The band of the skeletal bend at Ti bonded to six O (mixed with the symmetric Hf-O stretch of O bonded to Hf and two Ti; one mode per cell) at the reacting site after the step HfCl4 → HfCl3* + Cl* on bare rutile TiO2(110) (1.1 nm² cell) was studied in DFT (PBEsol) (remark: such values missed their lab check in r2SCAN+rVV10; the product may have lower forms), where its harmonic normal-mode frequency equals 688 cm-1.
the abstraction reaction OH + Cu(Me-amd) → H2O + Cu(CH3NC(CH3)NCH2) (gas phase) (Me-amd: N,N'-dimethylacetamidinate) was studied in ωB97X-D3(BJ), where its 298 K reaction entropy at 1 bar equals -4.6 J/(mol K) and its zero-point energy difference (products minus reactants) equals 1.9 kJ/mol.
The band of the umbrella of CH3 bonded to Mo (one mode per cell) at the reacting site after the step O-MoCl4* + AlMe3 → O-MoMeCl3* + AlMe2Cl (earlier: MoCl5 binds at O-H and loses Cl as HCl) on α-cristobalite SiO2(101) with 4.9 single silanols per nm² (1.6 nm² cell) was studied in rev-vdW-DF2 (remark: such values missed their lab check in r2SCAN+rVV10; the product may have lower forms), where its harmonic normal-mode frequency equals 1152 cm-1.
the transition state of the gas-phase ligand exchange MoO2(acac)2 + SiH3N(CH3)2 → MoO2(N(CH3)2)(acac) + SiH3OC(CH3)(CHC(CH3)(O)) (singlet path, step 1 of 2; acac: acetylacetonate) was studied in ωB97X-D3(BJ), where its Mo–O distance (bond broken in the reaction) equals 2.23 Å, its Mayer bond order (MBO) of the Mo–O bond cleaved during the reaction equals 0.55, its Si–N distance (bond broken in the reaction) equals 1.84 Å, its Mayer bond order (MBO) of the Si–N bond cleaved during the reaction equals 0.77, its molybdenum–nitrogen distance for the bond that the reaction forms equals 2.29 Å and its Mayer bond index of the Mo-N bond that the reaction creates equals 0.44.
Within PBEsol on r2SCAN geometries, an extra In atom in amorphous TiO2 (charge +3, Fermi level at mid-gap, mean over cells' lowest sites) (remark: not checked against measurements; a learned potential made the glass) is found to have an E_sol (ref. bulk In) of -2.74 eV and an E_sol vs. isolated In atom of -5.46 eV.
Pt_Ca in fluorite CaF2 was studied in DFT (r2SCAN) (remark: this charge state isn't settled), where its nearest-neighbour Pt–F distance, charge state +3 equals 1.97 Å, its Δr(Pt) from the lattice site, q = +3 equals 0.00 Å, its nearest-neighbour Pt–F distance, charge state +2 equals 1.97 Å, its Δr(Pt) from the lattice site, q = +2 equals 0.00 Å, its nearest-neighbour Pt–F distance, charge state +1 equals 2.01 Å and its Δr(Pt) from the lattice site, q = +1 equals 0.00 Å.
the EI channel yielding rearranged [N(Si(CH3)3)2]⁺ and neutral InCl2 from gas-phase InCl2(N(Si(CH3)3)2), with 2 electrons outgoing (hmds: bis(trimethylsilyl)amido) was studied in r2SCAN-D4//ωB97X-D3(BJ) (remark: not checked against measurements), where its thermochemical threshold at 0 K equals 8.84 eV.
the reaction Al(CH3CH(CH2)CH3)(EtCp)* → Al(CH3CH(CH2)CH3)* + (EtCp)* on Al-terminated Ni2Al3(10-11) was studied in optB88-vdW//rev-vdW-DF2 (remark: this method puts whole depositions too far uphill; an adsorbate's ring lies on the surface, and has nearly left its metal), where its energy of reaction with all species adsorbed separately equals -0.90 eV.
Within ωB97M-V//ωB97X-D3(BJ), the gas-phase reaction W(NH2)Cl5 + NH3 → W(NH2)2Cl4 + HCl is found to have an Eckart tunneling coefficient of the highest-lying transition state at 100 °C of 1.7, an Eckart tunneling coefficient of the highest-lying transition state at 200 °C of 1.4, an Eckart tunneling coefficient of the highest-lying transition state at 300 °C of 1.2 and an Eckart tunneling coefficient of the highest-lying transition state at 400 °C of 1.2.
Within ωB97M-V/SMD//B3LYP-D4, the second transition state in the aqueous cleavage of the Ge-H bond of GeH3-H by NH2O⁻ (3 further explicit waters, etchant at 1 mol/L, direct path with no adduct; at this point: H transfer) is found to have an IAO-derived charge of the germanium center of 0.83 e and an IAO atomic charge on the departing H atom of -0.46 e.
Within r2SCAN+rVV10, the etch step (*N)2(*NH)SiF + HCl(g) → (*N)2SiClF···*NH2 (HCl adding across the Si-N back bond (to *NH)) on β-Si3N4(0001) with 6.0 OH and 6.0 NH per nm² (1.50 nm² cell) (remark: this method missed its lab check on barriers; the surface is metastable, as it has a lower form) is found to have an activation barrier relative to the adsorbed reactants of 1.17 eV.
Within PBEsol on rescaled r2SCAN geometries, a free-standing (11-20) slab, 1.13 nm thick, of MoP [#187] (7 atomic layers, with 5.6 N atoms/nm² adsorbed in an ordered layer on the top face, 300 K, current along [0001]) (remark: not checked against measurements; functionals differ widely on its moments; for the clean film: very sensitive to the Fermi level) is found to have a G_bal/G_bal,clean along the same crystal direction of 1.09.